First-principles data

a-HfO$_{2}$ (6.7 OH/nm²), reaction HfCl4 → HfCl3* + Cl* at a full inhibitor layer of 1,2,4-triazole (bound by triazole + OH* → C2H2N3* + H2O; 4.2 per nm²), less one molecule per cell,, 1.19 nm² cell, gas at 10 Pa; transition-state theory on ωB97M-V//r2SCAN+rVV10 (remark: not checked against measurements; an unconfirmed saddle; one patch of a glass that a learned potential made; the product can fall back, so it assumes a further step that takes 1 s; with estimated vibrations); log10 of the site-normalised net rate (s⁻¹) at 150 °C, parallel reactions not considered 0.0; log10 of the site-normalised net rate (s⁻¹) at 250 °C, parallel reactions not considered 1.1; log10 of the site-normalised net rate (s⁻¹) at 350 °C, parallel reactions not considered -0.4
a-SiO$_{2}$ (4.1 OH/nm²), reaction O-H* + SiH2I2 → O-SiH2I* + HI at a full inhibitor layer of (dimethylamino)trimethylsilane (bound by SiMe3(NMe2) + H* → SiC3H9* + C2H7N; 2.8 per nm²), 1.45 nm² cell, gas at 10 Pa; transition-state theory on ωB97M-V//r2SCAN+rVV10 (remark: not checked against measurements; one patch of a glass that a learned potential made; the slab has a lower form; with estimated vibrations); log10 of the site-normalised net rate (s⁻¹) at 250 °C, parallel reactions not considered -10.8; log10 of the site-normalised net rate (s⁻¹) at 400 °C, parallel reactions not considered -8.6; log10 of the site-normalised net rate (s⁻¹) at 550 °C, parallel reactions not considered -7.2